Task: estimate the transition-state theory on HSE06-D3(BJ)//r2SCAN+rVV10 result for the reaction Ru(dmpd)* + H2 → RuH* + Hdmpd on β-Si3N4(0001) with 6.0 OH and 6.0 NH per nm², carrying the product of O-H* + Ru(dmpd)2 → O-Ru(dmpd)* + Hdmpd (1.50 nm² supercell, gas pressure 10 Pa) (remark: not checked against measurements; a spin crossing wasn't calculated; the precursor's own reaction is doubtful; the saddle may be that of another motion; the slab has a lower form).
Answer: Arrhenius activation energy at 250 °C, relative to the adsorbed state 0.45 eV, base-10 logarithm of the unimolecular rate constant from the adsorbed state in s⁻¹ at 250 °C 9.6, log kb (base 10, backward reaction, s⁻¹) at 250 °C 10.8 and lg(rf / s⁻¹) per site, reverse reaction excluded, T = 250 °C 0.9